DFT results

TaSn$_{2}$ (P3$_{2}$12, #153), Pb$_{\mathrm{Sn}}$, 1-in-18 replacement by LDA (remark: doubtful: it includes the strain energy of another functional's geometry) => ΔE$_{sub}$ 0.87 eV
CsZn2BO3Cl2 (R32), neutral Cs vacancy, 36-atom cell, from the pure elements by HSE06 (remark: doubtful: it includes the strain energy of another functional's geometry) => formation enthalpy 6.19 eV